First-principles data

1. polar orthorhombic (Pca21) Hf0.5Zr0.5O2 with Mg on 6.25% of the cation sites and Ta on 12.5% of the cation sites, stress-free, one quasi-random Hf13Zr13Ta4Mg2O64 cell, single domain, axis 1 the long one and 3 along the polarization as counted from fluorite: r2SCAN+rVV10 (remark: not checked against measurements) second-order elastic constant C11 357 GPa, second-order elastic constant C22 388 GPa, second-order elastic constant C33 380 GPa, second-order elastic constant C23 124 GPa, second-order elastic constant C13 98 GPa, second-order elastic constant C12 137 GPa
2. the reactant complex of the gas-phase protolysis In(CH3O)F2 + CH3OH → In(CH3O)2F + HF, singlet: ωB97X-D3(BJ) H-F internuclear distance for the bond formed in going from reactants to products 2.35 angstrom, H-F Mayer bond order (bond formed by the reaction) 0.03
3. splitting of CHC(C)O* into CCO* + CH* on the mixed aluminum/ruthenium-terminated RuAl(110) surface: harmonic transition-state theory on r2SCAN+rVV10//rev-vdW-DF2 (remark: the same calculation in rev-vdW-DF2 missed its lab check on barriers; the slab's lower magnetic state isn't used) decadic logarithm of the forward rate coefficient in s⁻¹ at 200 °C 11.9, decadic logarithm of the forward rate coefficient in s⁻¹ at 300 °C 12.1, decadic logarithm of the forward rate coefficient in s⁻¹ at 400 °C 12.3, log10 of the reverse rate constant in s⁻¹ at 300 °C, per site at unit coverages 3.7
4. a single Si adatom on Zn(0001): RPBE (remark: the same calculation in r2SCAN+rVV10 missed its lab check on barriers) minimum activation energy for surface diffusion by hopping 0.119 eV
5. cubic Y2O3 (space group Ia-3), Si on Y's site next to a vacancy of O, charge 0, spin 1/2, on the Y site with 6 O at a mean 2.28 Å, about C1 symmetry, nucleus: Si with 2 O at 1.68 to 1.69 Å, part of the defect and with the most spin: PBEsol on HSE06 geometries (remark: this charge is never the stable one) net spin within the atom's Voronoi cell 0.369 electrons
6. Al2Au (space group Fm-3m, #225), Sb replacing Al (Sb_Al): optB86b-vdW on r2SCAN geometries (remark: not checked against measurements) solution energy of Sb relative to bulk Sb and bulk Al 1.40 eV
7. S_Al substitutional defect at the Σ3 (112)/[1-10] symmetric tilt GB in L1₂ Al3Sc, solute concentration per unit boundary area: 1.22 nm⁻²: r2SCAN minimum S-Sc distance 2.61 angstrom, minimum S-Al distance 2.68 angstrom, Q_Bader of solute S -1.56 e, increase in normal expansion over the pure, solute-free grain boundary -0.01 angstrom
8. GaP, interstitial Zn (Zn_i) diffusion, path: the lowest for long-range travel, charge +2: HSE06 (remark: not checked against measurements) activation barrier for hopping 0.66 eV, activation volume for migration (positive when the barrier increases with pressure) 0.0 Å3, rate of change of the diffusion barrier with equibiaxial tensile strain in the (001) plane 0 meV/%, min. dE_m/dε over orientations (uniaxial stress ∥ [110], tensile ε > 0) -9 meV/%, maximum strain derivative of the migration barrier over orientations, uniaxial stress along [110] (tensile strain positive) 9 meV/%
9. short-circuited TiN(111)/wz-Al0.67Sc0.33N(0001)/TiN(111) heterostructure with each electrode terminated by its Ti plane, 8 cation planes thick, ordered alloy with zigzag chains of the rarer cation, rock-salt TiN strained to fit the film, abrupt single-domain model, with Hf in place of all the outermost cations at its top interface, polarized toward the top interface, at the interface that the polarization points away from: r2SCAN+rVV10 (remark: not checked against measurements; the electrode is strained by up to 5.6%) area-normalised count of contacts from film nitrogen to electrode titanium 25.3 per nm², minimum distance between N in the film and Ti in the electrode 2.25 angstrom, average contact length d_avg from nitrogen in the film to titanium in the electrode 2.31 angstrom, area-normalised count of contacts from film aluminum to electrode titanium 14.5 per nm², minimum distance between Al in the film and Ti in the electrode 2.63 angstrom, average contact length d_avg from aluminum in the film to titanium in the electrode 2.86 angstrom
10. GaSb (F-43m) with C on 6.25% of the Sb sites (1.1×10²¹ cm⁻³), periodic array of neutral dopants, at the undoped r2SCAN+rVV10 lattice, no spin-orbit coupling: TASK on r2SCAN geometries (remark: the same calculation in HSE06 missed its lab check) calculated host band gap change from the same number of free holes alone (jellium countercharge, no dopant atoms) 0.002 eV, optical bandgap increase of the undoped host with as many holes in a homogeneous neutralizing background 0.732 eV, hole optical mass in the jellium-doped pure host at equal carrier density 0.336 m_e, bare plasma energy of the undoped host with the same number of holes in jellium 2.12 eV
11. [Mn(C2H8N2)(H2O)4]²⁺(aq) ⇌ [Mn(C2H8N2)(OH)(H2O)3]⁺(aq) + H⁺(aq), ligand, in any protonation state: ethylenediamine: PBE0-D3(BJ)/SMD//B3LYP-D4 with 12 explicit outer waters (remark: the same calculation in ωB97M-V/SMD missed its lab check; the method's mean absolute error on like measurements is 2.2 log units; a structure keeps a stray imaginary mode) pK_a at 25 °C 6.9
12. 3C-CSi (space group F-43m, #216), Co replacing Si (Co_Si), net spin moment: 4 μB for charge -1, 3 μB for charge -2: DD-r2SCAN (remark: the spin is unsure) offset ΔQ of the potential energy curve minima for charge states -1 and -2 0.48 amu^½ Å, largest shift in atomic position between the relaxed -1 and -2 charge states 0.04 angstrom
13. vacuum-separated ZrO2 (001) slab containing 6 cation planes and constructed from the tetragonal structure (space group P42/nmc), hkl in the 3.6 × 3.6 × 5.2 Å cell setting, 1 NH3/26 Å² adsorbed on each face: r2SCAN+rVV10 (remark: not checked against measurements; the film left that phase as it relaxed, and what it became depends on the search) percentage change from bulk in the separation of cation layers 1 and 2 (labelled from the surface inwards, mean of upper and lower faces) 3.5 %, percentage change from bulk in the separation of cation layers 2 and 3 (labelled from the surface inwards, mean of upper and lower faces) 3.4 %, percentage change from bulk in the separation of cation layers 3 and 4 (labelled from the surface inwards, mean of upper and lower faces) 3.2 %
14. O vacancy near the interface of SiO2 on the polar faces of GaN, 6.1 Å into the amorphous SiO2 from interface 1, the Ga face, (0001), of GaN against SiO2, total charge 0, reaction: Si-Si + HF → Si-F + H-Si: r2SCAN+rVV10 (remark: one path at one site in one model; may include a change elsewhere in the stack; not checked against measurements) initial-state energy relative to the isolated neutral site and gas-phase HF -0.39 eV, E_TS relative to neutral site + HF(g) 0.71 eV, ΔE_FS vs. neutral site + HF(g) -3.25 eV
15. AlN, pair made of Sc replacing Al and H in an interstitial position (Sc_Al–H_i), charge 0, spin 1/2, about Cs symmetry, nucleus: Al with 4 N at 1.88 to 1.90 Å, 3.95 Å from the atom with the most spin, mean of 2 alike: r2SCAN on HSE06 geometries (remark: this charge is never the stable one; the isotropic part lacks core polarization) a_iso(²⁷Al) 26.7 MHz, ²⁷Al dipolar hyperfine coupling b (A_∥ = a_iso + 2b) 2.86 MHz
16. reaction AlI3* → AlI2* + I* on Al-terminated Al3Ta(110) precovered with 8.6 CH3O per nm², 1.4 nm² of surface per periodic cell: harmonic transition-state theory on r2SCAN+rVV10//rev-vdW-DF2 (remark: the same calculation in rev-vdW-DF2 missed its lab check on clean surfaces' barriers; an adsorbed state may be short-lived; the layer has a lower arrangement that the search missed; the surface itself rearranges; only an estimate, as no saddle converged; may be too fast, as any rise to the separated fragments isn't counted) decadic logarithm of the forward rate coefficient in s⁻¹ at 200 °C 2.2, decadic logarithm of the forward rate coefficient in s⁻¹ at 300 °C 4.0, decadic logarithm of the forward rate coefficient in s⁻¹ at 400 °C 5.3
17. clean (0001) face of Al2O3 in the alpha phase, N atom (bonded to 2 C and Ta; one of 3 alike) of intact adsorbed Ta(NMe2)5, surface concentration Γ = 0.73 nm⁻²: HSE06 ΔSCF on r2SCAN+rVV10 geometries (remark: not checked against measurements; partly dissociated, with a bond stretched by over 18%; at best metastable, as a reacted form is lower) shift of the N 1s binding energy relative to N bonded to 2 C and Ta in gaseous Ta(NMe2)5, mean over 5 alike atoms 0.81 eV
18. free-standing (100) slab of polar orthorhombic (Pca21) HfO2 with 6 cation layers, P ∥ c, bare 1×2 slab cell, 1 Al-for-Hf and 1 F-for-O substitutions per 51 Å², dopants in the top cation layer: PBEsol on r2SCAN+rVV10 geometries (remark: not checked against measurements) solution energy per Al, taking up corundum and HF and giving off monoclinic HfO2 and H2O -1.494 eV per Al, change in the vacuum level difference across the slab relative to the undoped slab (surface closer to the dopants minus surface farther away) 0.70 eV
19. a-In-Ga-O (cation ratio In:Ga = 2:1), O atom (bonded to 3 In and 1 Ga; 3.84 Å from the defect) at an O vacancy holding two H (charge 0; as two H on metals; the missing O was bonded to 2 In and 2 Ga; nearest metals In at 1.9 Å, Ga at 2.1 Å, In at 2.1 Å, Ga at 2.9 Å and Ga at 3.4 Å): r2SCAN (remark: such values missed their lab check; a learned potential made the glass; includes a lasting rearrangement of the glass) oxygen-17 quadrupolar coupling C_Q -2.55 MHz, η_Q 0.51
20. Ge(111), with one H on each top Ge atom, after adsorbing 4.8 H per nm², 1.25 nm² cell: r2SCAN+rVV10 (remark: a rebuilt layer, which a real surface needn't reach) mean Bader charge of lifted surface Ge bonded to 3 H from the added atoms, before modification 0.00 e, ⟨q_Bader⟩ after modification, lifted surface Ge bonded to 3 added H 0.97 e, avg. d(Ge–Ge) of intact backbonds before modification (lifted surface Ge bound to 3 added H) 2.438 angstrom, mean Ge–Ge back-bond length after modification (intact bonds, lifted surface Ge bound to 3 added H) 2.414 angstrom
21. OsAl (space group Pm-3m), dissolved Rh, rich limits set by the pure elements or spontaneous vacancies, ignoring other compounds: PBEsol on r2SCAN geometries (remark: the same calculation in r2SCAN missed its lab check) equilibrium activation energy Q for diffusion via Os vacancies in the Os-rich limit, measured from its lowest-energy site 4.38 eV, equilibrium activation energy Q for diffusion via Os vacancies in the Al-rich limit, measured from its lowest-energy site 3.67 eV
22. IrSi (space group Pnma, #62), isolated 1.26 nm thick (001) slab, 16-atomic-layer slab, both surfaces Si-terminated, unrelaxed spacing of 0.89 Å to the subsurface Ir layer, T = 300 K, transport along [010]: PBEsol + non-self-consistent spin-orbit coupling on rescaled r2SCAN geometries (remark: not checked against measurements) width-normalised ballistic conductance for a chemical potential shift of -0.2 eV 9.12 G₀/nm, width-normalised ballistic conductance for a chemical potential shift of -0.1 eV 9.81 G₀/nm, width-normalised ballistic conductance for a chemical potential shift of +0.1 eV 11.7 G₀/nm, width-normalised ballistic conductance for a chemical potential shift of +0.2 eV 11.5 G₀/nm
23. amorphous Ga-Zn oxide (Ga:Zn = 1:2), Ga atom (with a share of the trapped electrons; neighbours O at 1.90, 1.94 and 1.97 Å; nearest metal Zn at 2.40 Å; 1.92 Å from the defect) at an O vacancy holding one H (charge -1; as H on metal; the missing O was bonded to 2 Ga and 1 Zn; nearest metals Zn at 1.8 Å, Ga at 1.9 Å, Ga at 2.1 Å, Zn at 2.7 Å and Ga at 3.4 Å): r2SCAN (remark: a learned potential made the glass; metals trap two of the electrons, and in HSE06 such forms are almost never as stable as charge +1) excess s-electron population in the atomic sphere over that of the same atom in the absence of the defect 0.18
24. pristine Al(111) slab, band of the rock of CH3 bonded to N (the highest in wavenumber of 4 such; one mode per cell) at the reacting site after the step SiMe3(NMe2) → SiMe3* + NMe2*, cell covering 1.1 square nanometres: r2SCAN+rVV10 (remark: the product may have lower forms) portion of the band attributable to the stated motion 68 %